Computed values

A neutral Bi vacancy in Ti4CoBi2 (space group C2/c) (28-atom cell, from the pure elements) was studied in LDA (remark: doubtful: it includes the strain energy of another functional's geometry), where its formation energy E_f equals 3.38 eV.

Within HSE06, monoclinic Cd₃Zn₅Se₄Te₄ (space group #8) is found to have a calculated maximum bandgap in the neighbourhood of the Fermi energy of 0.918 eV and a calculated energy gap between occupied and unoccupied states of 0.918 eV.

the monoclinic Sr₂ZnAl₃(010) surface (space group #8) (film 11.7 angstroms in thickness) was studied in HSE06 (remark: doubtful: it includes the strain energy of another functional's geometry), where its surface formation energy equals 0.89 J/m^2.

A substitutional Cu impurity at the Au site (Cu_Au) in monoclinic Mg₂AuGa₂ (space group #12) (1 out of 6) was studied in PBEsol, where its substitution energy equals 0.86 eV.